Calculated properties

- Ru Σ7 (0001) twist GB (hcp) with W, areal solute density 1/1.33 nm⁻²: DFT (r2SCAN) (remark: only its sign was checked against measurements) Rice-Wang change in the work of separation per solute atom (negative if embrittling) (solute at its most stable site on either fracture surface) -0.25 eV, change in the work of separation per area (solute at its most stable site on either fracture surface) -0.03 J/m²